Simulation summary

Na3O4Ta (No. 12)
functional: B1WC
theoretical band gap: 3.81 eV